Q: What does GGA-PBEsol give for monoclinic KCu3S2 (C2/m, no. 12)?
A: The average electron effective mass is 0.23 m₀.

Task: estimate the GGA-PBEsol result for the (100) facet of monoclinic MgSiO3 (C2/m, no. 12) (film 10.3 angstroms in thickness).
Answer: conduction band minimum below the vacuum level 3.34 eV